{"compound": "lanthanum monogermanide contact to silicon(110)", "method": "DFT (r2SCAN)", "interface energy [J/m²]": 0.406}
{"compound": "rhodium contact to zinc selenide (110)", "method": "DFT (r2SCAN)", "interface energy [J/m²]": 1.27}
{"compound": "scandium monogermanide contact to germanium(001)", "method": "DFT (r2SCAN)", "interface energy [J/m²]": 0.795}
{"compound": "calcium monosilicide contact to SiGe(110)", "method": "DFT (r2SCAN)", "interface energy [J/m²]": 0.552}
{"compound": "cadmium contact to InAlAs2(110)", "method": "DFT (r2SCAN)", "interface energy [J/m²]": 0.464}
{"compound": "iridium contact to AlGaAs2(110)", "method": "DFT (r2SCAN)", "interface energy [J/m²]": 0.848}
{"compound": "titanium digermanide contact to indium phosphide (001)", "method": "DFT (r2SCAN)", "interface energy [J/m²]": 0.814}
{"compound": "Ag/Rh", "method": "DFT (r2SCAN)", "interface energy [J/m²]": 0.831, "work of separation [J/m²]": 2.35}
{"compound": "ytterbium contact to InAlAs2(110)", "method": "DFT (r2SCAN)", "interface energy [J/m²]": -2.93}
{"compound": "niobium contact to zinc sulfide (001)", "method": "DFT (r2SCAN)", "interface energy [J/m²]": -0.588}
{"compound": "palladium monosilicide contact to silicon(111)", "method": "DFT (r2SCAN)", "interface energy [J/m²]": 0.998}
{"compound": "LaGe on Ge(110)", "method": "DFT (r2SCAN)", "interface energy [J/m²]": 0.490}
{"compound": "thulium contact to cadmium telluride (001)", "method": "DFT (r2SCAN)", "interface energy [J/m²]": -2.06}
{"compound": "Au on ZnTe(110)", "method": "DFT (r2SCAN)", "interface energy [J/m²]": 0.689}
{"compound": "HfGe on Ge(110)", "method": "DFT (r2SCAN)", "interface energy [J/m²]": 1.13}
{"compound": "copper contact to beryllium telluride (110)", "method": "DFT (r2SCAN)", "interface energy [J/m²]": 1.17}
{"compound": "gold contact to cadmium sulfide (0001)", "method": "DFT (r2SCAN)", "interface energy [J/m²]": 0.509}
{"compound": "titanium monosilicide contact to silicon(001), with Sc segregation", "method": "DFT (r2SCAN)", "interface energy [J/m²]": 1.21}
{"compound": "osmium contact to aluminum phosphide (110)", "method": "DFT (r2SCAN)", "interface energy [J/m²]": 1.73}
{"compound": "tantalum digermanide contact to germanium(111)", "method": "DFT (r2SCAN)", "interface energy [J/m²]": 1.47}
{"compound": "gadolinium disilicide contact to SiGe(110)", "method": "DFT (r2SCAN)", "interface energy [J/m²]": 0.654}
{"compound": "Rh2Ge contact to InAlP2(110)", "method": "DFT (r2SCAN)", "interface energy [J/m²]": 0.412}
{"compound": "thulium contact to indium arsenide (110)", "method": "DFT (r2SCAN)", "interface energy [J/m²]": -2.94}
{"compound": "V on ZnSe(110)", "method": "DFT (r2SCAN)", "interface energy [J/m²]": 0.591}